At the r2SCAN level, Ru₂ThSi₂ (space group I4/mmm) shows a spectral width of the hyperbolic region of 0.00 eV, a C* (CIE L*C*h) of 4, a L* of 73, an a* (CIE 1976 L*a*b*) of 0.00, a b* color value (+ yellow, − blue) of 4 and a smallest principal plasma frequency ħω_p of 3.61 eV.
At the r2SCAN+rVV10 level, Mg₃Sc₉O₂ (space group P3̄m1) shows a spectral width of the hyperbolic region of 0.00 eV, a C* (CIE L*C*h) of 10, a L* of 77, an a* (CIE 1976 L*a*b*) of -1, a b* color value (+ yellow, − blue) of 10 and a smallest principal plasma frequency ħω_p of 1.91 eV.
According to r2SCAN, Ga₉Co₂Dy₃ (space group Immm) has a spectral width of the hyperbolic region of 0.00 eV, a C* (CIE L*C*h) of 3, a L* of 79, an a* (CIE 1976 L*a*b*) of -1, a b* color value (+ yellow, − blue) of 3 and a smallest principal plasma frequency ħω_p of 1.52 eV.
According to r2SCAN+rVV10, La₄GeTe₃ (space group Pm3̄m) has a spectral width of the hyperbolic region of 0.00 eV, a C* (CIE L*C*h) of 10, a L* of 62.5, an a* (CIE 1976 L*a*b*) of -5, a b* color value (+ yellow, − blue) of 8 and a smallest principal plasma frequency ħω_p of 3.47 eV.
At the r2SCAN level, Sr2Au3Bi (space group P21/m) shows a spectral width of the hyperbolic region of 0.00 eV, a C* (CIE L*C*h) of 0.0, a L* of 75, an a* (CIE 1976 L*a*b*) of 0.00, a b* color value (+ yellow, − blue) of 0.0 and a smallest principal plasma frequency ħω_p of 2.35 eV.
According to r2SCAN, ZrInAl (space group I41/amd) has a spectral width of the hyperbolic region of 0.00 eV, a C* (CIE L*C*h) of 3, a L* of 77, an a* (CIE 1976 L*a*b*) of -2, a b* color value (+ yellow, − blue) of 2 and a smallest principal plasma frequency ħω_p of 3.06 eV.
At the r2SCAN level, Mn3C (space group Pnma) shows a spectral width of the hyperbolic region of 0.00 eV, a C* (CIE L*C*h) of 1, a L* of 77.6, an a* (CIE 1976 L*a*b*) of -1, a b* color value (+ yellow, − blue) of 1 and a smallest principal plasma frequency ħω_p of 2.31 eV.
At the r2SCAN level, Co₇Fe (space group Fm3̄m) shows a spectral width of the hyperbolic region of 0.00 eV, a C* (CIE L*C*h) of 8, a L* of 83, an a* (CIE 1976 L*a*b*) of -1, a b* color value (+ yellow, − blue) of 8 and a smallest principal plasma frequency ħω_p of 7.07 eV.
At the r2SCAN level, Sn₄Au₃Ba (space group P4/mmm) shows a spectral width of the hyperbolic region of 0.00 eV, a C* (CIE L*C*h) of 3, a L* of 81.4, an a* (CIE 1976 L*a*b*) of 2, a b* color value (+ yellow, − blue) of 2 and a smallest principal plasma frequency ħω_p of 2.46 eV.
According to r2SCAN+rVV10, Ag₃SbTe₄ (space group C2/m) has a spectral width of the hyperbolic region of 0.00 eV, a C* (CIE L*C*h) of 4, a L* of 81, an a* (CIE 1976 L*a*b*) of -4, a b* color value (+ yellow, − blue) of -1 and a smallest principal plasma frequency ħω_p of 3.75 eV.
At the r2SCAN level, AlMg₃La₄ (space group R3̄m) shows a spectral width of the hyperbolic region of 0.00 eV, a C* (CIE L*C*h) of 1, a L* of 82, an a* (CIE 1976 L*a*b*) of -1, a b* color value (+ yellow, − blue) of 1 and a smallest principal plasma frequency ħω_p of 2.28 eV.
According to r2SCAN, In₆PdSr (space group P4/mmm) has a spectral width of the hyperbolic region of 0.00 eV, a C* (CIE L*C*h) of 1, a L* of 84, an a* (CIE 1976 L*a*b*) of 1, a b* color value (+ yellow, − blue) of 0.0 and a smallest principal plasma frequency ħω_p of 4.23 eV.
According to r2SCAN, Au5Si2 (space group Cmcm) has a spectral width of the hyperbolic region of 0.00 eV, a C* (CIE L*C*h) of 10, a L* of 84.4, an a* (CIE 1976 L*a*b*) of 1, a b* color value (+ yellow, − blue) of 10 and a smallest principal plasma frequency ħω_p of 4.18 eV.
According to r2SCAN, Fe4Al3Si (space group P4/mmm) has a spectral width of the hyperbolic region of 0.00 eV, a C* (CIE L*C*h) of 3, a L* of 74, an a* (CIE 1976 L*a*b*) of 1, a b* color value (+ yellow, − blue) of 2 and a smallest principal plasma frequency ħω_p of 1.80 eV.
According to r2SCAN, NbTa₅C₆ (space group C2/m) has a spectral width of the hyperbolic region of 0.00 eV, a C* (CIE L*C*h) of 26, a L* of 79, an a* (CIE 1976 L*a*b*) of 1, a b* color value (+ yellow, − blue) of 26 and a smallest principal plasma frequency ħω_p of 7.15 eV.
At the r2SCAN level, Ga₂Bi₂Te₅ (space group P3̄m1) shows a spectral width of the hyperbolic region of 0.00 eV, a C* (CIE L*C*h) of 8, a L* of 82, an a* (CIE 1976 L*a*b*) of 1, a b* color value (+ yellow, − blue) of -8 and a smallest principal plasma frequency ħω_p of 2.88 eV.
At the r2SCAN level, Hf₂AcN₃ (space group Immm) shows a spectral width of the hyperbolic region of 0.00 eV, a C* (CIE L*C*h) of 10, a L* of 66, an a* (CIE 1976 L*a*b*) of -3, a b* color value (+ yellow, − blue) of 10 and a smallest principal plasma frequency ħω_p of 2.54 eV.
At the r2SCAN level, AlCuZr₄ (space group P6̄m2) shows a spectral width of the hyperbolic region of 0.00 eV, a C* (CIE L*C*h) of 2, a L* of 78, an a* (CIE 1976 L*a*b*) of 0.00, a b* color value (+ yellow, − blue) of 2 and a smallest principal plasma frequency ħω_p of 2.18 eV.
At the r2SCAN level, InLa₂Ge₂ (space group P4/mbm) shows a spectral width of the hyperbolic region of 0.00 eV, a C* (CIE L*C*h) of 4, a L* of 78.5, an a* (CIE 1976 L*a*b*) of -1, a b* color value (+ yellow, − blue) of 4 and a smallest principal plasma frequency ħω_p of 2.70 eV.
At the r2SCAN level, La3IrSn (space group Pnma) shows a spectral width of the hyperbolic region of 0.00 eV, a C* (CIE L*C*h) of 3, a L* of 75, an a* (CIE 1976 L*a*b*) of 1, a b* color value (+ yellow, − blue) of 3 and a smallest principal plasma frequency ħω_p of 2.11 eV.
At the r2SCAN level, In₄Pd₂Mg₅ (space group P2₁/c) shows a spectral width of the hyperbolic region of 0.00 eV, a C* (CIE L*C*h) of 2, a L* of 89, an a* (CIE 1976 L*a*b*) of 0.00, a b* color value (+ yellow, − blue) of 2 and a smallest principal plasma frequency ħω_p of 4.07 eV.
According to r2SCAN, Sn₁₂Th₃Sm (space group P4/mmm) has a spectral width of the hyperbolic region of 0.00 eV, a C* (CIE L*C*h) of 2, a L* of 85.9, an a* (CIE 1976 L*a*b*) of 0.00, a b* color value (+ yellow, − blue) of 2 and a smallest principal plasma frequency ħω_p of 6.06 eV.
At the r2SCAN level, Zr2SeS2 (space group C2/m) shows a spectral width of the hyperbolic region of 0.00 eV, a C* (CIE L*C*h) of 16, a L* of 58.4, an a* (CIE 1976 L*a*b*) of 15, a b* color value (+ yellow, − blue) of 7 and a smallest principal plasma frequency ħω_p of 3.03 eV.
At the r2SCAN+rVV10 level, Bi₃PTe₂ (space group C2/c) shows a spectral width of the hyperbolic region of 0.00 eV, a C* (CIE L*C*h) of 0.0, a L* of 92, an a* (CIE 1976 L*a*b*) of 0.00, a b* color value (+ yellow, − blue) of 0.0 and a smallest principal plasma frequency ħω_p of 3.98 eV.